Crystal & System & Theory & Remark & Electron capture barrier from Marcus theory (initial charge state +2) [eV] & Classical barrier to hole trapping by the defect in charge state +1, from configuration-coordinate curves [eV] & Hole capture barrier from Marcus theory (initial charge state +1) [eV] \\
\hline
β-Si$_3$N$_4$ & P–vacancy complex (P$_\text{Si}$–v$_\text{N}$), N site surrounded by 3 Si atoms averaging 1.74 Å away, m$_{tot}$(q = +2) = 0 μB, m$_{tot}$(q = +1) = 1 μB & DD-r2SCAN & one charge is never the lowest (negative U); one vibration describes it poorly; such barriers missed their lab check, and real ones can be far lower & 1.47 & 0.12 & 0.17 \\